| Compound | System | Functional | Remark | Quadrupole coupling C_Q of ⁷¹Ga [MHz] |
|---|---|---|---|---|
| amorphous Ga2O3 | Ga atom (bonded to 5 O at 1.82 to 2.10 Å), defect-free, quenched sample 8 | LAK on r²SCAN geometries | such values missed their lab check; a learned potential made the glass | -15.4 |